Computed values

When MoCr5Al2 [No. 115] is calculated with LDA, the electronic DOS in a window of about ±0.4 eV centered on the Fermi energy is 0.654 states/eV per atom. We ran HSE06 on CdHgMg4S2Te3Se [No. 8] (superlattice period 2 + 2) and found that its average distance between Hg and its 4 nearest neighbours is 2.748 Å and its average distance between Cd and its 4 nearest neighbours is 2.742 Å.